Simulation summary

Q: What does PET-MAD-S 1.6 (machine-learned potential) give for Zr$_{2}$Se [P6$_{3}$/mmc] (+1.5% biaxial strain in the (11-20) plane) (remark: without LO-TO splitting)?
A: The highest optical phonon frequency at Γ is 221 1/cm.

Q: What does DFT-PBEsol give for HfPt$_{2}$Si$_{2}$ [I4/mmm] (remark: without LO-TO splitting)?
A: The highest optical phonon frequency at Γ is 561 1/cm.

Q: What does WC give for Cd2GeTe4 [I-4] (remark: without LO-TO splitting)?
A: The highest optical phonon frequency at Γ is 223 1/cm.

Task: estimate the PET-OMat-S (machine-learned potential) result for Pb$_{3}$HgS$_{2}$Te$_{2}$ [P3m1] (remark: without LO-TO splitting).
Answer: highest optical phonon frequency at Γ 212 1/cm

Task: estimate the DFT-r2SCAN result for InGa$_{2}$PAs$_{2}$ [Cm] (remark: without LO-TO splitting).
Answer: highest optical phonon frequency at Γ 352 1/cm

Q: What does PET-OMat-S (machine-learned potential) give for iron digermanide [I4/mcm] (-1.6% uniaxial strain along [001]) (remark: without LO-TO splitting)?
A: The highest optical phonon frequency at Γ is 304 1/cm.

Q: What does DFT-r2SCAN give for GaInAsSb [Pmm2] (remark: without LO-TO splitting)?
A: The highest optical phonon frequency at Γ is 226 1/cm.

Q: What does DFT-r2SCAN give for SnTiSi$_{2}$O$_{7}$ [C2] (on the lattice of SnZrSi2O7) (remark: without LO-TO splitting)?
A: The highest optical phonon frequency at Γ is 959 1/cm.

Task: estimate the MACE-MPA-0 (machine-learned potential) result for MgLaNi$_{2}$P$_{2}$ [P$\bar{3}$m1] (remark: without LO-TO splitting).
Answer: highest optical phonon frequency at Γ 297 1/cm

Task: estimate the PET-OMat-S (machine-learned potential) result for Ge4SSeTe2 [R3m, #160] (remark: without LO-TO splitting).
Answer: highest optical phonon frequency at Γ 301 1/cm

Task: estimate the SG4 result for MgZrN$_{2}$ [I4$_{1}$/amd] (remark: without LO-TO splitting).
Answer: highest optical phonon frequency at Γ 542 1/cm

Q: What does DFT-PBEsol give for ZrNi5 [Cmmm] (+1.6% uniaxial strain along [010]) (remark: without LO-TO splitting)?
A: The highest optical phonon frequency at Γ is 262 1/cm.